We ran SG4 on BiGaHRb in P3m1 and found that its formation energy is -0.20 eV per atom. When GePb10Sn3 in R3m is calculated with LDA, the formation energy is 0.26 eV per atom. We ran LDA on Al2FeMn in P4/mmm (remark: doubtful: it includes the strain energy of another functional's geometry) and found that its formation energy is -0.30 eV per atom. We ran r²SCAN on Al7PSb6 in I-4m2 and found that its formation energy is -0.29 eV per atom. We ran r²SCAN on GdSe2Tl in R-3m and found that its formation energy is -1.58 eV per atom. We ran LDA on Au4Zn3Zr2 in C2/m (remark: doubtful: it includes the strain energy of another functional's geometry) and found that its formation energy is -0.42 eV per atom. We ran HSE on CGe in P3m1 and found that its formation energy is 0.36 eV per atom. We ran mBEEF on AsKSe3 in Immm (remark: doubtful: it includes the strain energy of another functional's geometry) and found that its formation energy is -0.49 eV per atom. When At2Ba in P-3m1 is calculated with GGA-PBEsol (remark: doubtful: it includes the strain energy of another functional's geometry), the formation energy is -1.68 eV per atom. We ran GGA-PBEsol on S3Sn4Te in C2/c and found that its formation energy is -0.39 eV per atom. We ran HSE on Tl6WO12 in R-3 and found that its formation energy is -0.94 eV per atom. When I12OsS2 in C2/m is calculated with LDA (remark: doubtful: it includes the strain energy of another functional's geometry), the formation energy is -0.30 eV per atom. We ran MACE-MPA-0 (machine-learned potential) on Fe2V3 in C2/m and found that its formation energy is -0.10 eV per atom. We ran LAK on Mg2NbO3 in C2/m (remark: doubtful: it includes the strain energy of another functional's geometry) and found that its formation energy is -2.32 eV per atom. When AlNiRu2 in P4/mmm is calculated with RPA@r2SCAN, the formation energy is -0.22 eV per atom. When BeMg4S5 in R3m is calculated with r²SCAN, the formation energy is -1.50 eV per atom. We ran HSE on V4CuAgGa2 in Pm and found that its formation energy is -0.09 eV per atom. We ran PET-OMat-S (machine-learned potential) on Ag2HfMgSe4 in I-4 and found that its formation energy is -0.77 eV per atom. We ran r2SCAN+SOC on RuZn2Zr3 in I4/mmm (67% unlike-species pairs, I4/mmm ordering) (remark: doubtful: it includes the strain energy of another functional's geometry) and found that its formation energy is -0.39 eV per atom. When LaNiSn in P-62m is calculated with TPSS (remark: doubtful: it includes the strain energy of another functional's geometry), the formation energy is -0.65 eV per atom. We ran BEEF-vdW on C2HfV2 in R-3m and found that its formation energy is -0.58 eV per atom. We ran PET-OMat-S (machine-learned potential) on Mg3Y2Lu2Co2 in C2/m (C2/m order with 42% unlike pairs) and found that its formation energy is -0.17 eV per atom. When AsP3Sb4Y8 in I4/mmm is calculated with GGA-PBEsol, the formation energy is -1.33 eV per atom. When Ge4Ni7 in Imm2 is calculated with BEEF-vdW (remark: doubtful: it includes the strain energy of another functional's geometry), the formation energy is -0.25 eV per atom. When CrMg3N4 in C2/m is calculated with MACE-MPA-0 (machine-learned potential), the formation energy is -0.74 eV per atom. We ran MACE-MPA-0 (machine-learned potential) on PdSbU in P63/mmc and found that its formation energy is -0.48 eV per atom. When Fe3Mn2Pt5 in P4/mmm is calculated with GGA-PBEsol (remark: not the ground state), the formation energy is -0.20 eV per atom. When F3O3TeTl3 in R3 is calculated with SevenNet-0 (machine-learned potential) (remark: doubtful: it relaxed to a cell whose proportions differ from the given one's by over 8%), the formation energy is -1.41 eV per atom. We ran RPA@r2SCAN on MoAu2 in Immm and found that its formation energy is 0.32 eV per atom. We ran HSE on BeP2Si in Amm2 and found that its formation energy is -0.36 eV per atom. When Co2Fe9Pd in P4/mmm is calculated with SCAN+rVV10 (remark: doubtful: it includes the strain energy of another functional's geometry), the formation energy is -0.12 eV per atom. When AsPSb2Ti4 in P2/m is calculated with GGA-PBEsol, the formation energy is -0.78 eV per atom.